Calculated properties

Sb2OF8 [C2/c] was studied in a fit to the RPA's screening (on r2SCAN's bands), where its inverse range of the screening equals 1.42 Å⁻¹. 2H-AgInO2 [P63/mmc] was studied in r²SCAN, where its energy of formation equals -1.24 eV/atom. BiInO3 [Pna21] was studied in HSE, where its net moment equals 0.00 μB/atom. The (301) surface of LaTi7Ta8C16 [P-1] was studied in r²SCAN, where its surface energy equals 1.29 J/m2. The (102) facet of Ga4GeSb2Te [I-42m] was studied in HSE06, as a correction to r2SCAN+rVV10 (remark: about 0.3 eV more on a face of like energy), where its ionisation energy by HSE06 equals 4.80 eV and its electron affinity by HSE06 equals 3.84 eV. Within GGA-PBEsol, the (11-2) facet of ScZr5N4 [C2/m] is found to have a work function of 3.16 eV. The (001) surface of In3Te2Se2 [C2/m] was studied in r2SCAN+rVV10, where its surface energy equals 0.31 J/m2. Within GGA-PBEsol, Sc6Se2S3 [C2/m] is found to have a net moment of 0.00 μB/atom. Within r²SCAN, the (10-12) facet of Y3In [P63/mmc] is found to have a work function of 3.15 eV. Within LDA, the (010) facet of LaPd3Pt2 [Cmmm] is found to have a surface energy of 1.78 J/m2. Within r²SCAN, CaIrF6 [R-3] is found to have a calculated band gap of 0.47 eV. Within r²SCAN, NdHfIr [P4/nmm] is found to have an elongation of the equilibrium shape of 1, a flatness of the equilibrium shape of 1.37, a share of the equilibrium shape on its main form of face of 29 %, a mean surface energy of the equilibrium shape of 1.35 J/m², a formation energy of a 5 nm particle of -0.514 eV per atom and a sphericity of the equilibrium shape of 0.93.